{"formula": "Pd5As", "sg": "C2/m", "xc": "r2SCAN", "crystal density [g/cm³]": 11.12, "decomposition energy ΔEd (compound minus competing phases) [meV per atom]": -17, "cohesive energy per atom [eV atom⁻¹]": 4.17, "electronic DOS g(EF) [per eV per atom]": 0.49, "lab value": "Pd5As (monoclinic): density = 11.33 g/cm³ (single crystal, measured density)"}
{"formula": "PtTe", "sg": "R-3m", "xc": "r2SCAN", "crystal density [g/cm³]": 11.34, "cohesive energy per atom [eV atom⁻¹]": 4.36, "electronic DOS g(EF) [per eV per atom]": 0.448}
{"formula": "half-Heusler MgAgSb", "xc": "r2SCAN", "crystal density [g/cm³]": 6.11, "decomposition energy ΔEd (compound minus competing phases) [meV per atom]": 20, "cohesive energy per atom [eV atom⁻¹]": 2.64, "electronic DOS g(EF) [per eV per atom]": 0.12}
{"formula": "Li2CaGeO4", "sg": "I-42m", "xc": "r2SCAN+rVV10", "crystal density [g/cm³]": 3.71, "decomposition energy ΔEd (compound minus competing phases) [meV per atom]": -23, "cohesive energy per atom [eV atom⁻¹]": 5.11}
{"formula": "LiTmO2", "sg": "P21/c", "xc": "r2SCAN", "crystal density [g/cm³]": 7.11, "decomposition energy ΔEd (compound minus competing phases) [meV per atom]": 9}
{"formula": "ZrNb6", "sg": "I4/mmm", "xc": "r2SCAN", "crystal density [g/cm³]": 8.22, "decomposition energy ΔEd (compound minus competing phases) [meV per atom]": 39, "cohesive energy per atom [eV atom⁻¹]": 6.29, "electronic DOS g(EF) [per eV per atom]": 1.49}
{"formula": "CaZn3Ga2", "sg": "Cmmm", "xc": "r2SCAN", "crystal density [g/cm³]": 5.80, "cohesive energy per atom [eV atom⁻¹]": 2.30, "electronic DOS g(EF) [per eV per atom]": 0.262}
{"formula": "ScTi2PtN", "sg": "I4/mcm", "xc": "r2SCAN+rVV10", "crystal density [g/cm³]": 8.11, "decomposition energy ΔEd (compound minus competing phases) [meV per atom]": -35, "cohesive energy per atom [eV atom⁻¹]": 6.46, "electronic DOS g(EF) [per eV per atom]": 0.29}
{"formula": "Na2VO2N", "sg": "C2/c", "xc": "r2SCAN+rVV10", "crystal density [g/cm³]": 3.01, "decomposition energy ΔEd (compound minus competing phases) [meV per atom]": -7, "cohesive energy per atom [eV atom⁻¹]": 4.84}
{"formula": "PbFCl-type CaIF", "xc": "r2SCAN+rVV10", "crystal density [g/cm³]": 4.31, "decomposition energy ΔEd (compound minus competing phases) [meV per atom]": -16, "cohesive energy per atom [eV atom⁻¹]": 4.60}
{"formula": "CaBe2Si2", "sg": "I4/mmm", "xc": "r2SCAN", "crystal density [g/cm³]": 2.52, "cohesive energy per atom [eV atom⁻¹]": 4.06, "electronic DOS g(EF) [per eV per atom]": 0.186}
{"formula": "Al2BP3O12", "sg": "C2", "xc": "r2SCAN", "crystal density [g/cm³]": 2.45, "decomposition energy ΔEd (compound minus competing phases) [meV per atom]": 19, "cohesive energy per atom [eV atom⁻¹]": 5.92}
{"formula": "HfBi2", "sg": "I4/mcm", "xc": "r2SCAN", "crystal density [g/cm³]": 12.56, "decomposition energy ΔEd (compound minus competing phases) [meV per atom]": -5, "cohesive energy per atom [eV atom⁻¹]": 3.81, "electronic DOS g(EF) [per eV per atom]": 0.26}
{"formula": "HfTe3", "sg": "P21/m", "xc": "r2SCAN+D4", "crystal density [g/cm³]": 7.93, "electronic DOS g(EF) [per eV per atom]": 0.31}
{"formula": "ZnGa2O4", "sg": "I-42d", "xc": "r2SCAN", "crystal density [g/cm³]": 5.37, "decomposition energy ΔEd (compound minus competing phases) [meV per atom]": 69, "cohesive energy per atom [eV atom⁻¹]": 4.59, "lab value": "ZnGa2O4 (spinel, Fd-3m): density = 6.17 g/cm³ (single crystal)"}
{"formula": "RaTeI", "sg": "P4bm", "xc": "r2SCAN", "crystal density [g/cm³]": 6.14, "decomposition energy ΔEd (compound minus competing phases) [meV per atom]": -2, "cohesive energy per atom [eV atom⁻¹]": 3.38}
{"formula": "K4HCl2", "sg": "R-3m", "xc": "r2SCAN+rVV10", "crystal density [g/cm³]": 1.62, "decomposition energy ΔEd (compound minus competing phases) [meV per atom]": 39, "cohesive energy per atom [eV atom⁻¹]": 2.59, "electronic DOS g(EF) [per eV per atom]": 0.11}
{"formula": "tetragonal HgO", "xc": "rev-vdW-DF2", "crystal density [g/cm³]": 12.35, "decomposition energy ΔEd (compound minus competing phases) [meV per atom]": 144, "electronic DOS g(EF) [per eV per atom]": 0.33, "lab value": "HgO (Pnma): density = 11.14 g/cm³ (293 K, red form)"}
{"formula": "Si2(CN2)N2", "sg": "Aea2", "xc": "r2SCAN", "crystal density [g/cm³]": 2.23, "decomposition energy ΔEd (compound minus competing phases) [meV per atom]": 85, "cohesive energy per atom [eV atom⁻¹]": 5.93}
{"formula": "Cu2SiSe4", "sg": "I-4", "xc": "r2SCAN", "crystal density [g/cm³]": 5.13, "decomposition energy ΔEd (compound minus competing phases) [meV per atom]": 66, "cohesive energy per atom [eV atom⁻¹]": 3.51, "electronic DOS g(EF) [per eV per atom]": 0.87}
{"formula": "Nd2Zn3P4", "sg": "P63/mmc", "xc": "r2SCAN", "crystal density [g/cm³]": 5.28, "decomposition energy ΔEd (compound minus competing phases) [meV per atom]": 2, "electronic DOS g(EF) [per eV per atom]": 0.06}
{"formula": "SrPbSnI6", "sg": "R3m", "xc": "rev-vdW-DF2", "crystal density [g/cm³]": 5.10, "decomposition energy ΔEd (compound minus competing phases) [meV per atom]": 41}
{"formula": "NiSiS", "sg": "Pca21", "xc": "r2SCAN", "crystal density [g/cm³]": 4.71, "decomposition energy ΔEd (compound minus competing phases) [meV per atom]": 176, "cohesive energy per atom [eV atom⁻¹]": 4.56}
{"formula": "GaOCl", "sg": "Pca21", "xc": "r2SCAN+D4", "crystal density [g/cm³]": 3.40, "decomposition energy ΔEd (compound minus competing phases) [meV per atom]": 1}